Simulation summary

Ga4PAs3 (I-42m), neutral Ga-on-As antisite (site 1 of 2), 32-atom cell
functional: DFT-PBE
average nearest-neighbor outward relaxation at the defect site: 0.020 angstrom
maximum host-atom displacement Δr_max: 0.055 angstrom

Ru4GeSi3 (R3), neutral germanium vacancy, 32-atom cell
functional: DFT-PBE
average nearest-neighbor outward relaxation at the defect site: -0.067 angstrom
maximum host-atom displacement Δr_max: 0.135 angstrom

GeSi2N4 (Cc), neutral germanium on the silicon site (site 1 of 2), 28-atom cell
functional: DFT-PBE
average nearest-neighbor outward relaxation at the defect site: 0.095 angstrom
maximum host-atom displacement Δr_max: 0.101 angstrom

rhombohedral ZnIn2S4 (R3m), neutral S vacancy (next to 4 In), 28-atom cell
functional: PBE+D3(BJ)
average nearest-neighbor outward relaxation at the defect site: -0.260 angstrom
maximum host-atom displacement Δr_max: 1.121 angstrom

RhGe (Pnma), neutral Ge-on-Rh antisite, 32-atom cell
functional: DFT (r2SCAN)
average nearest-neighbor outward relaxation at the defect site: 0.180 angstrom
maximum host-atom displacement Δr_max: 0.306 angstrom

B2 IrGa, neutral gallium on the iridium site, 32-atom cell
functional: DFT-PBEsol
average nearest-neighbor outward relaxation at the defect site: 0.036 angstrom
maximum host-atom displacement Δr_max: 0.036 angstrom

Mg2Zn5O7 (R3m), neutral Zn vacancy (site 1 of 5), 42-atom cell
functional: DFT-PBE
average nearest-neighbor outward relaxation at the defect site: 0.261 angstrom
maximum host-atom displacement Δr_max: 0.286 angstrom

Sc2InAlN4 (Pmmm), neutral indium on the scandium site, 32-atom cell
functional: DFT-PBE
average nearest-neighbor outward relaxation at the defect site: 0.046 angstrom
maximum host-atom displacement Δr_max: 0.176 angstrom

SnSi4C3Ge2 (Cm), neutral carbon vacancy (site 1 of 3), 30-atom cell
functional: DFT-PBE
average nearest-neighbor outward relaxation at the defect site: 0.198 angstrom
maximum host-atom displacement Δr_max: 0.748 angstrom

WMoS4 (R3m), neutral tungsten vacancy, 24-atom cell
functional: PBE+D3(BJ)
average nearest-neighbor outward relaxation at the defect site: -0.010 angstrom
maximum host-atom displacement Δr_max: 0.062 angstrom

Si4C3Ge (I-42m), neutral carbon vacancy (site 2 of 2), 32-atom cell
functional: DFT-PBE
average nearest-neighbor outward relaxation at the defect site: 0.007 angstrom
maximum host-atom displacement Δr_max: 0.243 angstrom

WTiN2 (P-3m1), neutral tungsten vacancy, 36-atom cell
functional: DFT-PBEsol
average nearest-neighbor outward relaxation at the defect site: 0.054 angstrom
maximum host-atom displacement Δr_max: 0.219 angstrom

Ga4AlAs2Sb3 (R3m), neutral gallium vacancy (site 1 of 4), 30-atom cell
functional: DFT-PBEsol
average nearest-neighbor outward relaxation at the defect site: -0.227 angstrom
maximum host-atom displacement Δr_max: 0.591 angstrom

Hf2TiSe6 (C2/m), neutral titanium on the hafnium site, 27-atom cell
functional: r²SCAN+D3(BJ)
average nearest-neighbor outward relaxation at the defect site: -0.072 angstrom
maximum host-atom displacement Δr_max: 0.074 angstrom

Li2ZrF6 (P-31m), neutral lithium vacancy, 27-atom cell
functional: DFT-PBEsol
average nearest-neighbor outward relaxation at the defect site: 0.121 angstrom
maximum host-atom displacement Δr_max: 0.141 angstrom

KBe2BO3F2 (R32), neutral beryllium vacancy, 36-atom cell
functional: DFT (r2SCAN)
average nearest-neighbor outward relaxation at the defect site: 0.095 angstrom
maximum host-atom displacement Δr_max: 0.361 angstrom

YSc6InN8 (Cmmm), neutral scandium vacancy (site 2 of 2), 32-atom cell
functional: DFT-PBE
average nearest-neighbor outward relaxation at the defect site: 0.135 angstrom
maximum host-atom displacement Δr_max: 0.147 angstrom

Mg2Zn3O5 (R3m), neutral oxygen vacancy (site 2 of 5), 30-atom cell
functional: DFT-PBE
average nearest-neighbor outward relaxation at the defect site: -0.063 angstrom
maximum host-atom displacement Δr_max: 0.285 angstrom

Li4AgCuBi2 (R3m), neutral Li-on-Ag antisite, 32-atom cell
functional: DFT-PBE
average nearest-neighbor outward relaxation at the defect site: 0.013 angstrom
maximum host-atom displacement Δr_max: 0.125 angstrom

KSn2Cl5 (Fmmm), neutral chlorine vacancy (1-fold site), 32-atom cell
functional: DFT-PBE
average nearest-neighbor outward relaxation at the defect site: -0.514 angstrom
maximum host-atom displacement Δr_max: 0.689 angstrom

Sc2BC2 (I4/mmm), neutral boron vacancy, under -0.75% of biaxial strain in the (001) plane, 25-atom cell
functional: DFT-PBEsol
average nearest-neighbor outward relaxation at the defect site: 0.224 angstrom
maximum host-atom displacement Δr_max: 0.224 angstrom

Mg2AsI (P3m1), neutral iodine vacancy, under -0.75% of biaxial strain in the (0001) plane (on the ordered crystal's own axes), 36-atom cell
functional: DFT-PBEsol
average nearest-neighbor outward relaxation at the defect site: -0.630 angstrom
maximum host-atom displacement Δr_max: 0.665 angstrom

hexagonal Nb5Si3, neutral niobium vacancy (15-fold site), 32-atom cell
functional: DFT-PBE
remark: doubtful: the result may have an error that comes from the set-up or the analysis
average nearest-neighbor outward relaxation at the defect site: 0.003 angstrom

AlGaN2 (R-3m), neutral nitrogen vacancy, 28-atom cell
functional: DFT-PBE
average nearest-neighbor outward relaxation at the defect site: 0.004 angstrom
maximum host-atom displacement Δr_max: 0.125 angstrom

Hf2TiCN2 (P-3m1), neutral nitrogen vacancy, 24-atom cell
functional: DFT-PBE
average nearest-neighbor outward relaxation at the defect site: 0.073 angstrom
maximum host-atom displacement Δr_max: 0.109 angstrom

Ruddlesden-Popper Ba2ZrO4, neutral zirconium vacancy, 35-atom cell
functional: DFT-PBE
average nearest-neighbor outward relaxation at the defect site: 0.174 angstrom
maximum host-atom displacement Δr_max: 0.324 angstrom

HfZr3O8 (Pmm2), neutral hafnium on the zirconium site (site 2 of 2), 24-atom cell
functional: DFT (r2SCAN)
average nearest-neighbor outward relaxation at the defect site: -0.024 angstrom
maximum host-atom displacement Δr_max: 0.024 angstrom

MgZnO2 (P3m1), neutral oxygen vacancy (next to 1 Mg and 3 Zn), 36-atom cell
functional: DFT-PBE
average nearest-neighbor outward relaxation at the defect site: -0.119 angstrom
maximum host-atom displacement Δr_max: 0.225 angstrom

CuPt-ordered Ga2AsSb (R3m), neutral arsenic on the antimony site, 28-atom cell
functional: DFT-PBEsol
average nearest-neighbor outward relaxation at the defect site: -0.127 angstrom
maximum host-atom displacement Δr_max: 0.130 angstrom

WMoS3Te (P3m1), neutral S vacancy (site 1 of 3), 24-atom cell
functional: PBE+D3(BJ)
average nearest-neighbor outward relaxation at the defect site: -0.010 angstrom
maximum host-atom displacement Δr_max: 0.042 angstrom

Ge3Si (P3m1), neutral germanium vacancy (site 2 of 9), 48-atom cell
functional: DFT-PBEsol
remark: doubtful: the k-mesh, or the interpolation on it, may be too coarse
average nearest-neighbor outward relaxation at the defect site: -0.347 angstrom
maximum host-atom displacement Δr_max: 0.395 angstrom

Na2Re2AsP (P4mm), neutral rhenium vacancy, under +3% of biaxial strain in the (001) plane, 24-atom cell
functional: DFT-PBE
average nearest-neighbor outward relaxation at the defect site: -0.006 angstrom
maximum host-atom displacement Δr_max: 0.191 angstrom